Calculated properties

Calculations on tetragonal CuAgBr₂ in P4/mmm, No. 123 with r²SCAN yield a volume of 21.9 Å³ per atom. Calculations on PtS in P42/mmc with PET-OMAD-S (machine-learned potential) yield a heat of formation of -0.47 eV/atom. In the lab, it shows a formation enthalpy of -81.6 kJ/mol, or -0.423 eV/atom (cooperite). Calculations on rhombohedral Y₂ScGaN₄ in R3̄m, No. 166 with LDA yield a volume of 12.0 Å³ per atom. Calculations on AlB2-type LuB2 in P6/mmm with r²SCAN yield an intrinsic resistivity at 300 K of 10.2 micro-ohm cm.